Within r2SCAN, NaAgTc2O8 in P-3m1 is found to have a volume per atom of 16.7 Å^3/atom.